Computed values

Formula	System	Theory	Remark	Highest overall climb for the wall to pass the defect (easier direction) [eV]	Highest overall climb for the wall to pass the defect (harder direction) [eV]
vacancy of O at the head-to-tail 90° domain wall on (011) in polar orthorhombic (Pca21) HfO2	a twin that exchanges b and c, by the operation (a,c,b), charge 0, defect at (0.25, 0.75, 0.25) of the non-polar parent's cell, O site 3-fold in one domain and 4-fold in the other, one defect per 74 Å² of wall, wall moving with oxygen staying in its cation tetrahedron	PBEsol on r2SCAN+rVV10 geometries	not checked against measurements; the wall slides freely from some places	0.300	0.559
180° domain wall on (010) in ferroelectric orthorhombic Pca2_1 HfO2 with Al substituted for Hf at the wall	tetragonal pattern kept, polar layers in register, -2% biaxial strain across the polar axis, charge -1, defect at (0, 0, 0) of the non-polar parent cell, one defect per 52 Å² of wall, wall moving with O staying in its cation tetrahedron	PBEsol on r2SCAN+rVV10 geometries	not checked against measurements; the wall slides freely from some places; a well on the path isn't counted; uncorrected for its images' field, which can attract the wall	0.369	0.370
Gd_Hf defect at the head-to-tail 90° (011) domain wall in Pca21 Hf0.5Zr0.5O2	a twin that exchanges b and c, by the operation (a,c,b), cations ordered in planes that alternate along a, charge -1, defect at (0, 0, 0) of the non-polar parent's cell, one defect per 75 Å² of wall, wall moving with oxygen staying in its cation tetrahedron	r2SCAN+rVV10	not checked against measurements; the periodic cell distorts the wall's potential step; the wall slides freely from some places; uncorrected for its images' field, which can attract the wall	0.279	0.359